{"compound": "V4Pd5", "space_group": "No. 139", "method": "r2SCAN", "formation enthalpy [eV per atom]": -0.24}
{"compound": "betaII-lithium iron orthosilicate", "method": "r2SCAN+U", "formation enthalpy [eV per atom]": -2.49}
{"compound": "Ni2Pd13", "space_group": "No. 2", "method": "r2SCAN", "largest atomic magnetic moment [μB]": 1.26, "magnetization [T]": 0.36, "unsigned degree of spin polarisation at EF [%]": 72, "energy change from FM to the most stable non-FM ordering [meV per magnetic atom]": 68}
{"compound": "Ga3SiCN3", "space_group": "No. 6", "method": "HSE06", "calculated band gap [eV]": 1.57}
{"compound": "(110) Ta2WSn surface", "space_group": "No. 131", "method": "r2SCAN", "E_vac − EF [eV]": 4.46}
{"compound": "PrNi5B2", "space_group": "P4/mmm", "method": "r2SCAN", "shear modulus μ [GPa]": 59, "elastic modulus (E) [GPa]": 155}
{"compound": "CaAl2O4", "space_group": "P21/c", "system": "As on O's site", "method": "r2SCAN, against HSE06's band edges", "defect emission peak energy [eV]": 2.73, "classical carrier capture barrier ΔEb [eV]": 1.77}
{"compound": "Ca4Sb2Te", "space_group": "No. 227", "method": "HSE06", "calculated band gap [eV]": 1.69}
{"compound": "Rb2ZnSnSe4", "space_group": "No. 121", "method": "r2SCAN", "formation enthalpy [eV per atom]": -1.00}
{"compound": "copper tungsten selenide (Cu2WSe4)", "space_group": "No. 121", "system": "(001) surface plane", "method": "r2SCAN+rVV10", "γ_surf [J m-2]": 0.17}
{"compound": "Ag2Ga2SeS3", "space_group": "No. 5", "method": "the study of doping limits (r2SCAN, against HSE06's band edges)", "n-type doping limit below the conduction band minimum [eV]": 0.531, "Fermi-level limit for hole doping, measured upward from the top of the valence band [eV]": -0.02}
{"compound": "Sc2Ti2O7", "space_group": "No. 82", "method": "r2SCAN+rVV10", "electron band mass [m0]": 4.68}